Simulation summary

- monoclinic Y2STeSe in Cm: r2SCAN+rVV10 (remark: doubtful: it includes the strain energy of another functional's geometry) mixing enthalpy with respect to R3m Y2SSe2 and R3m Y2STe2 15.83 meV per atom